First-principles data

According to DFT-r2SCAN, BaSeS (space group Cc, no. 9) has an E_f of -1.6 eV per atom. At the r²SCAN+U level, PbNiO3 (space group R3c) shows an E_f of -1.1 eV per atom. At the DFT-r2SCAN level, Tb2HfN2S2 (space group P2/m, no. 10) shows an E_f of -2.1 eV per atom. At the DFT-r2SCAN level, Si4O7(O2) (space group P1, no. 1) (no spin) shows an E_f of -2.7 eV per atom. At the DFT-r2SCAN level, Cs3Sc(AsO4)2 (space group P-3m1, no. 164) shows an E_f of -2.2 eV per atom. According to DFT-PBEsol, CsAu(IO3)4 (space group C2, no. 5) has an E_f of -0.5 eV per atom. At the DFT-r2SCAN level, Re10Ga11Si9 (space group P1) shows an E_f of -0.3 eV per atom. According to DFT-r2SCAN, Zr3Pd4 (space group R-3) has an E_f of -0.7 eV per atom. According to DFT-PBEsol, PdAg10Sb (space group C2/m) has an E_f of 0.0 eV per atom. According to DFT-PBE, ThPa3 (space group Pm-3m, no. 221) has an E_f of 0.1 eV per atom. According to r²SCAN+rVV10, delta-tantalum nitride has an E_f of -1.0 eV per atom. When TaN (hexagonal) is measured, the formation enthalpy is -251 kJ/mol, or -1.3 eV/atom (298 K). At the DFT-r2SCAN level, Pr3ZnPO4 (space group P-3m1, no. 164) shows an E_f of -2.8 eV per atom. According to r²SCAN+rVV10, TlCu27I28 (space group P3, no. 143) has an E_f of -0.2 eV per atom. According to DFT-r2SCAN, Y2RuAl (space group Fm-3m, no. 225) has an E_f of -0.4 eV per atom. At the DFT-r2SCAN level, CdGe2O5 (space group P-1, no. 2) shows an E_f of -1.7 eV per atom. According to DFT-r2SCAN, Sm3CF5 (space group R3m, no. 160) has an E_f of -3.4 eV per atom.